{"compound": "SrZnSbF", "space_group": "P4/nmm", "method": "r2SCAN meta-GGA", "mean phonon frequency [1/cm]": 143, "ΘD from the first moment of the phonon DOS [K]": 275, "width of the largest phonon bandgap [1/cm]": 0, "zero-point vibrational energy (ZPVE) [meV atom⁻¹]": 26.7, "constant-volume specific heat capacity at 298 K [kJ/(kg K)]": 0.324}
{"compound": "ordered GeSe0.5S0.5", "space_group": "P2_1/m", "method": "r2SCAN + spin-orbit coupling", "remark": "The undoped crystal's own electrons and holes change the coefficient by 10 μV/K or more up to 10¹⁸ per cm³ at 900 K, and the second set's often at heavier doping and lower temperature too. Those values hang on the gap, and on giving electrons and holes the same relaxation time. r2SCAN usually makes a gap too narrow. HSE06 gives these bands a gap of 1.52 eV", "Seebeck coefficient S (undoped, DOS scattering, 600 K) [μV K⁻¹]": -307, "Seebeck coefficient S (undoped, DOS scattering, 900 K) [μV K⁻¹]": -246}